Computed values

When one impact of a neutral 25 eV He atom on pristine W(100) (normally incident, aimed 0.93 Å from a top-layer W atom and 1.44 Å from one 1.5 Å deep, substrate temperature 0 K, depths relative to the highest substrate atom, negative above it) is calculated with r2SCAN molecular dynamics (remark: one trajectory, not a mean), the kinetic energy of the projectile (at 12.5 fs) is 19.93 eV, the kinetic energy of the projectile (at 14.6 fs) is 17.81 eV, the kinetic energy of the projectile (at 22 fs) is 2.23 eV, the kinetic energy of the projectile (at 55.8 fs) is 11.38 eV, the kinetic energy of the projectile (at 112.9 fs) is 5.50 eV and the kinetic energy of the projectile (at 186.1 fs) is 1.71 eV.